When the gas-phase reaction SnMe3(NMe2) → SnHMe3 + MeN=CH2 is calculated with r²SCAN-D4//PBE0-D3(BJ) (remark: not checked against measurements), the reaction enthalpy at 298 K is 93.2 kJ/mol.

When ZrO2 (polar orthorhombic Pca2₁) doped with Sr on 3.12% of the cation sublattice and charge-balanced by vacancies on 1.56% of O sites (coherently strained (001) film, -3% biaxial, disorder represented by one Zr31SrO63 quasirandom cell, single ferroelectric domain, 1-axis long, 3-axis parallel to the fluorite-referenced polarization) is calculated with LDA (remark: not checked against measurements), the piezoelectric constant e31 is -0.24 C/m², the piezoelectric constant e32 is -2.30 C/m², the piezoelectric constant e15 is 0.08 C/m² and the piezoelectric constant e24 is 0.88 C/m².

When the 180° polarization domain wall on (11-20) in wurtzite-structure Al0.667Gd0.333N (armchair-type inversion domain boundary, one disorder realization with 240 sites) is calculated with r²SCAN+rVV10, the lattice constant a (of a single domain) is 3.362 Å and the lattice constant c (of a single domain) is 5.193 Å.

We ran r²SCAN + Landauer transport on the O-decorated interface (28.6 O/nm²) between two B20 CoSi(001) crystals (bottom layer named first, in-plane close-packed directions parallel) (remark: this method missed its lab check on sharp joins of pure metals; an idealized interface; may not be converged; sensitive to the cell, as the crystal has few channels; tunneling, so only an order of magnitude; a lower structure may exist) and found that its specific resistance is 33000 fΩ m², its mean electron reflection probability is 100 % and its Landauer conductance per area is 3.03e-05 ×10¹⁵ S/m².

We ran PBEsol on La on B's site in zinc-blende BP (F-43m) (neutral, La relaxed off the site) (remark: from a small supercell, whose images affect the defect strongly; the force constants are rough) and found that its stretching force constant between La and P (the 2 nearest P among the neighbors of La and of its starting site) is 11.0 eV/Å², its stretching force constant between La and P (the 3rd nearest P among the neighbors of La and of its starting site) is 11.3 eV/Å², its stretching force constant between La and B (the 2 nearest B among the neighbors of La and of its starting site) is 3.4 eV/Å² and its stretching force constant between La and P (the 4th nearest P among the neighbors of La and of its starting site) is 7.6 eV/Å².

When a surface Cl atom (bonded to Mo of the adsorbate; 2.4 Å above the adsorbate-free surface's top heavy atom) beside reacted MoO2Cl2 (turned into Cl3MoO2 (with Cl from the slab, on Si)) on Cl/Si(100)-(2×1) (1 ML, one Cl per dimer atom) (at a coverage of 0.85/nm²) is calculated with r²SCAN ΔSCF on r²SCAN+rVV10 geometries (remark: its lab check passed, but had no case like this; other products may be lower; less sure, as electrons probably drifted into a level that the hole pulls down), the core-level Cl 2p3/2 binding energy (from the vacuum level of the adsorbate-free surface, calibrated to one measured line) is 204.10 eV.

When gaseous AuCl (name: gold monochloride) is calculated with ωB97M-V//ωB97X-D3(BJ), the Au 6s share of the extra electron's orbital in the relaxed anion is 66 %, the Cl 3p share of the extra electron's orbital in the relaxed anion is 17 %, the Au 5d share of the extra electron's orbital in the relaxed anion is 4 %, the share of the extra electron's orbital in the relaxed anion that lies outside the free atoms' occupied shells is 10 % and the root-mean-square radius of the extra electron's orbital in the relaxed anion is 2.1 Å.

When gaseous Hf(OMe)4(CO) is calculated with PBE0-D3(BJ), the dipole moment is 0.75 D, the HOMO energy is -7.40 eV, the computed HOMO-LUMO gap is 6.48 eV, the zero-point energy is 448.5 kJ/mol, the standard entropy at 298 K is 643 J/(mol K) and the harmonic wavenumber of the strongest infrared band is 1228 cm-1.

When Be-alloyed rock-salt MgO containing 1 Be in place of Mg per 16 formula units ((111) film at -2% biaxial strain, space group Cm, pseudocubic axes a ≤ b ≤ c, single domain at 0 K and fixed strain) is calculated with PBEsol (remark: the same calculation in r2SCAN+rVV10 missed its lab check; r2SCAN+rVV10 misses the rise in permittivity seen in real (Be,Mg)O films), the mean static permittivity is 9.94, the static permittivity normal to the film is 10.6, the static permittivity along a is 9.86, the static permittivity along b is 9.86 and the static permittivity along c is 10.1.

When the gas-phase dissociative ionization e⁻ + Sb(NMe2) → Sb + NMe2⁺ + 2 e⁻ is calculated with ωB97M-V//ωB97X-D3(BJ) (remark: not checked against measurements; a ground state's spin is unsure; the ion is taken intact, though it has a lower isomer), the thermochemical threshold energy at 0 K is 10.70 eV.

We ran rev-vdW-DF2 with HSE06 band edges on Ti_Zr in ordered Hf0.5Zr0.5O2 (P-1, No. 2) (chemically ordered alloy, elemental reservoirs (Δμi = 0 for all species)) (remark: not checked against measurements) and found that its formation energy with Fermi level in mid gap is 1.58 eV and its most stable charge with Fermi level in mid gap is 0.00 e.

We ran HISS on O_i in m-HfO2 (N↑ − N↓ equivalent to 0 μB at q = +2 and 1 μB at q = +1) and found that its mass-weighted displacement ΔQ between the charge states (+2/+1) is 5.13 amu^½ Å and its largest displacement of an atom between the charge states (+2/+1) is 0.55 Å.

When K_i in bixbyite In2O3 (best-case growth conditions for incorporation, μ_K = -1.11 eV with the elemental standard state as zero) is calculated with r²SCAN with HSE06 band edges + a hydrogenic model with r²SCAN's band mass (remark: a lower state may be missing; not checked against measurements), the formation energy with Fermi level at valence band top (charge 0) is 3.72 eV.

We ran r²SCAN+rVV10//rev-vdW-DF2 on the sublimation Ga2(dmae)2(Me)4(s) → Ga2(dmae)2(Me)4(g) (molecular crystal, space group Pna21, hypothetical packing copied from the In analogue) (remark: the same calculation in rev-vdW-DF2 missed its lab check on differences between like compounds) and found that its static sublimation energy (no vibrations) is 120.8 kJ/mol and its sublimation enthalpy at 298 K is 116.3 kJ/mol.

We ran r²SCAN on the H atom occupying a grain-boundary interstice in hcp Ru, asymmetric 70° boundary, (10 -6 -4 1)/(8 -6 -2 -9) (site ranked 36 of 112 by stability with a machine-learned interatomic potential (1 = most stable), 0.99 solute atoms/nm²) and found that its shortest H-Ru distance is 1.91 Å, its Bader charge of the H solute is -0.23 e and its Voronoi volume of the H solute is 7.3 Å³.

We ran ωB97M-V//PBE0-D3(BJ) on the gas-phase reaction SiMe3(nPr) → SiHMe3 + propene (remark: not checked against measurements) and found that its reaction enthalpy at 298 K is 118.4 kJ/mol, its Gibbs energy of reaction at 298 K and 1 bar is 70 kJ/mol, its Gibbs energy of reaction at 500 K and 1 bar is 35 kJ/mol and its Gibbs energy of reaction at 700 K and 1 bar is 0.0 kJ/mol.

We ran HSE06 on r²SCAN geometries on interstitial H (charge 0; as H on metal; nearest metals Zn at 1.6 Å, Zn at 1.8 Å, In at 2.7 Å, Zn at 2.9 Å and Zn at 2.9 Å) in non-crystalline In-Zn oxide of metal composition In:Zn = 1:5 (remark: not checked against measurements; a learned potential made the glass; the structure isn't a minimum in HSE06; this form is never the stable one in HSE06) and found that its standard deviation of the whole ESR pattern from In, Ga and H hyperfine splittings is 15.7 mT, its standard deviation of the whole ESR pattern from In, Ga and H hyperfine splittings (without the nucleus that adds most) is 7.2 mT and its participation ratio of the spin (as a share of a cell of about 150 atoms) is 0.052.

When the reaction Br* + H* → HBr(g) (recombinative desorption) at the two atoms of one dimer (Ge-Br and Ge-H) on H-terminated Si(001)-(2×1) except at the reaction site (surface cell area 2.36 nm²) is calculated with rev-vdW-DF2//r²SCAN+rVV10 (remark: not checked against measurements), the reaction energy (to the separated products) is 2.07 eV, the reaction energy (to the adsorbed products, before desorption) is 1.68 eV and the desorption energy of the gaseous product is 0.39 eV.

We ran r²SCAN on Sr_Si in 4H-CSi (substitutional site 2a, coordination number 4 with C ligands, mean bond length at the site 1.88 Å) and found that its Bader charge of the Sr atom (defect charge +2) is 1.40 e, its Bader charge of the Sr atom (defect charge +1) is 1.38 e, its Bader charge of the Sr atom (defect charge 0) is 1.35 e, its Bader charge of the Sr atom (defect charge -1) is 1.32 e and its Bader charge of the Sr atom (defect charge -2) is 1.30 e.

We ran TASK on a single oxygen vacancy flanked by 2 N that substitute for 2 O, near the interface of amorphous Al2O3 on amorphous InGaZnO4 (1.5 angstroms inside the InGaZnO4 (amorphous) from interface 1) (remark: one site in one model; the same calculation in HSE06 missed its lab check) and found that its transition level above valence band of amorphous InGaZnO4 (+2/0) is 1.41 eV.

We ran rev-vdW-DF2 on the reaction 2/11 Ir(s) + Zn(C2H5)2(g) → 1/11 Ir2Zn11(s) + 3/2 C(s) + 5/2 CH4(g) (remark: this method missed its lab check, putting depositions too far uphill) and found that its electronic reaction energy is -2.48 eV, its reaction free energy with each gas at 1 bar (200 °C) is -3.25 eV, its reaction free energy with each gas at 1 bar (300 °C) is -3.39 eV and its reaction free energy with each gas at 1 bar (400 °C) is -3.53 eV.

When a Ga dangling bond (backed by three N) with Si in place of the Ga near the interface of SiO2 on the polar faces of Al0.25Ga0.75N (in Al0.25Ga0.75N, 0.6 Å from the metal-polar Al0.25Ga0.75N(0001)/SiO2 interface (no. 1)) is calculated with HSE06 (remark: one site in one model), the net spin moment (charge state +1) is 1 μB, the length of the Si atom's shortest bond, to N (charge state +1) is 1.777 Å, the intrinsic atomic orbital (IAO) charge of the Si atom (charge state +1) is 1.12 e and the largest Hirshfeld spin of one atom, on Si (charge state +1) is 0.58 μB.

When RuCl4 on the Al-terminated (100) surface of RuAl is calculated with rev-vdW-DF2 (remark: this method missed its lab check), the adsorption energy (negative if bound) is -6.84 eV and the formation energy (against Ru(s), HCl(g) and H2(g)) is -4.92 eV.

We ran r²SCAN+rVV10 on AlCl3 on the clean bixbyite Y2O3(111) surface (adsorbed without dissociation, 0.52/nm²) (remark: at best metastable, as a reacted form is lower in r2SCAN+rVV10) and found that its deformation energy of the surface is 0.69 eV, its deformation energy of the adsorbate is 1.03 eV, its interaction energy of the deformed adsorbate and surface is -5.81 eV, its nonlocal dispersion term of the adsorption energy is -0.34 eV, its zero-point energy change on adsorption is 0.04 eV and its highest harmonic wavenumber of the adsorbate is 780 cm-1.

We ran HSE06 on a Si vacancy near the interface of SiO2 on 4H-SiC(11-20) (2.2 Å into the 4H-SiC from interface 2, at a site bonded to 4 C) (remark: one site in one model; the defect moves or rebonds away from this site; includes a wider rearrangement of the stack; this method missed its lab check; includes rebonding) and found that its mass-weighted displacement ΔQ between the charge states (+1/-1) is 7.8 amu^½ Å.

When La_i in LaSi2 (I4_1/amd, No. 141) (interstitial void site, not a split interstitial, lowest-energy configuration found) is calculated with r²SCAN, the relaxation volume (96-site supercell) is 39.4 Å³ and the Bader charge of the interstitial La atom is 0.82 e.

We ran LAK on C replacing O in the TiN(001)/m-ZrO2(010)/TiN(001) MIM stack (3.1 Å from the electrode's outer plane at interface 1, in the monoclinic ZrO2, at a site bonded to 1 Ti + 2 Zr, 9.2×10¹³ per cm²) (remark: one site in one model; the defect moves or rebonds away from this site; includes a wider rearrangement of the stack; another form of the defect shifts it differently; only its sign was checked against measurements) and found that its shift of the electron barrier (positive if the effective work function rises) is 0.37 eV.

We ran HISS on a stack of SiO2 on diamond(111) (interface no. 1) (remark: one small model of the interface; the same calculation in HSE06 missed its lab check) and found that its valence band offset (VBM of diamond less that of amorphous SiO2) is 3.89 eV and its conduction band offset (CBM of amorphous SiO2 less that of diamond) is -1.36 eV.

We ran HSE06 on nitrogen substituting for oxygen in amorphous indium gallium zinc oxide (In:Ga:Zn = 2:1:3) (O site originally coordinated by four In atoms at 2.19, 2.22, 2.23 and 2.25 Å) (remark: a learned potential made the glass; not checked against measurements, and a related check on crystals missed; a single hole may be bound too weakly; one site in one model; includes a lasting rearrangement of the glass) and found that its transition level below conduction band (+1/0) is 0.75 eV, its transition level below conduction band (0/-1) is 0.75 eV, its transition level above valence band (+1/0) is 1.65 eV and its transition level above valence band (0/-1) is 1.65 eV.

When a surface O atom (bonded to Ga and In, and to In of the adsorbate; 0.8 Å below the adsorbate-free surface's top heavy atom) beside reacted (3-dimethylaminopropyl)dimethylindium (split into C6H15InN (on O) and CH3 (on In)) on pristine am-InGaZnO4 surface (at a coverage of 0.86/nm²) is calculated with r²SCAN+rVV10 (remark: one small patch, and a learned potential made the glass; other products may be lower), the bond length O-Ga is 1.80 Å, the bond length O-In is 2.16 Å and the bond length O-In (to the adsorbate) is 2.15 Å.

When a single gas-phase pair of neutral Mo and Ba atoms (lowest unrestricted SCF solution located) is calculated with scalar-relativistic r²SCAN, the expectation value of S² (2.4 Å apart) is 6.35 and the expectation value of S² (2.6 Å apart) is 6.60.

When Au_W in 2H-S2W (P6_3/mmc, No. 194) is calculated with HSE06 (remark: spin-orbit coupling matters here, and is left out; less sure for a partly filled d or f shell), the transition level above valence band (0/-1) is 0.50 eV and the transition level below conduction band (0/-1) is 1.09 eV.